Calculated properties

r2SCAN+rVV10 run on clean (110) surface of GaSb, etch step (*Sb)2(*SbF)GaF → the surface without it + GaF(g) (GaF leaving; once the site has reacted with 1 F2), 1.58 nm² cell (remark: it's only for a move to another site; the saddle may be that of another motion) finished: Ga-Sb distance at the transition state (a bond that the reaction breaks, shortest of 3) = 2.94 Å, Ga-Sb distance at the transition state (a bond that the reaction breaks, longest of 3) = 5.16 Å, lower bound on the transition state's imaginary frequency = 91 cm-1